With PBEsol+DMFT at 600 K with a fixed double counting, paramagnetic, we obtain for V9InSn2 in P4/mmm, #123 an E_g (DMFT, paramagnetic) of 0.0 eV, a ratio of the DMFT effective mass to the band mass of 1.38, a DMFT electronic specific heat coefficient per formula unit of 40.3 mJ/(mol K²), a largest instantaneous local magnetic moment along one axis from DMFT of 2.01 Bohr magnetons and a largest persistent on-site moment along one axis in the paramagnetic DMFT solution of 0.44 Bohr magnetons. With r²SCAN, by a search for non-collinear orders, we obtain for Mn4OsIr2Ga in I-4m2 a net moment μ_net with unconstrained spin directions of 0.00 μB per formula unit. Experimentally, CdO (Fm-3m) has a formation enthalpy of -62.35 kcal/mol (298 K). Calculations on CdO in F-43m, #216 with r²SCAN+rVV10 yield a formation energy from the elements of -1.18 eV per atom. Calculations on CuNiCoFeO4 in Cm with r²SCAN+U yield a D_calc of 6.00 g/cm3 and an energy relative to competing phases of 32 meV atom⁻¹. With r²SCAN+rVV10, we obtain for Rh5As4P in P21/c a V/N of 15.9 Å³/atom. With r2SCAN meta-GGA, we obtain for Nb2MoO6 in P-421m, #113 a max. atomic moment of 0.99 Bohr magnetons, a magnetization of 0.00 T and a lowest energy among non-FM spin configurations, referenced to FM of -39 meV per magnetic atom. Calculations on Li3MnAl3O7 in R3m, #160 with HSE06 hybrid DFT yield a net spin moment of 0.00 Bohr magnetons per atom. Calculations on Ag2InGe in P21/m, #11 with PET-MAD, harmonic, on a structure that the potential relaxed and DFT didn't yield a minimum optical mode frequency at Γ from a machine-learning force field (MLFF, imaginary modes negative) of 9 cm^-1, a highest Γ-point phonon frequency without LO-TO splitting (machine-learning potential) of 288 cm^-1, a lowest phonon frequency at cell-doubling wavevectors from a machine-learning potential (negative if imaginary) of 4 cm^-1, a most negative phonon frequency (MLIP, 0 if no imaginary modes) of 0 cm^-1, a highest phonon wavenumber calculated with a machine-learning force field of 288 cm^-1 and an average phonon frequency from a machine-learning interatomic potential of 115 cm^-1.